First-principles data

Crystal & Space group & System & Method & Remark & Result & experiment \\
\hline
La5Sn3 & P63/mcm & - & DFT-PBEsol & - & calculated density 6.651 g/cm^3; average nearest-neighbor distance 3.267 Å; lattice parameter a 9.433 Å; lattice parameter c 6.809 Å; average nearest-neighbor distance at the 11-coordinate Sn site 3.513 Å & - \\
SnCuO$_{2}$ & - & two-dimensional structure & DFT-PBEsol & doubtful & workfunction 5.15 eV & - \\
CdSc$_{6}$B$_{2}$Sb & P4/mmm, no. 123 & on the lattice of Sc6InB2Sb & DFT-PBE & - & electronic density of states near the Fermi level (within about 0.2 eV) 0.765 states/eV per atom & - \\
RuCoIrPtSi8 & Pmm2 & -1.2% biaxial strain in the (001) plane & PET-OMat-S (machine-learned potential) & - & cell volume per atom 14.9 Å3/atom & - \\
FeCoSr$_{2}$F$_{9}$ & P2$_{1}$, no. 4 & - & DFT (r2SCAN) & - & highest spin magnetic moment among all atomic sites 4.260 μB & - \\
Ni$_{2}$Zr$_{3}$CoSi$_{3}$ & P3m1, no. 156 & - & DFT (r2SCAN) & - & cell volume per atom 16.5 Å3/atom & - \\
alpha-gallium & - & -0.8% uniaxial strain along [010] & DFT-PBEsol & - & lattice parameter a 4.508 Å; b-axis lattice constant 7.585 Å; lattice parameter c 4.519 Å; calculated density 5.994 g/cm^3; average nearest-neighbor distance 2.488 Å; minimum distance from Ga to its nearest neighbors 2.488 Å & Ga (A11, Cmce): a = 4.52 Å (293 K, on the paper's own axes); unstrained Ga (Cmce): density = 5.907 g/cm³ (at STP) \\
TiZrHf$_{2}$S$_{8}$ & P2/m, no. 10 & -2% biaxial strain in the (001) plane & DFT-PBE & doubtful: the gap is so narrow that the bands may be inverted & electron effective mass 0.48 mₑ & - \\
Co$_{3}$Zr$_{2}$Tb$_{2}$P$_{8}$ & P$\bar{4}$m2, no. 115 & - & DFT-PBE & - & lattice parameter a 3.640 Å; lattice parameter c 18.23 Å & - \\
Ni$_{2}$Al$_{3}$ & R$\bar{3}$m, no. 166 & +1% uniaxial strain along [0001] & DFT-PBE & - & mean lateral strain ε$_{lat}$ -0.349 % & - \\
Cd$_{3}$SeTe$_{2}$ & Imm2, no. 44 & - & DFT (LDA) & - & compression modulus 50 GPa & - \\
ZnPb$_{2}$H$_{6}$ & I4/mmm, no. 139 & - & DFT (r2SCAN) & - & total density of states (TDOS) at E$_{F}$ 0.119 states/eV per atom & - \\